Computed values

aniline adsorbed on α-cristobalite SiO2(101) with 4.9 Si-CH3 per nm², coverage 0.61 per nm², intact
functional: ωB97M-V//r²SCAN+rVV10
remark: not checked against measurements
adsorption energy (negative if bound): -0.58 eV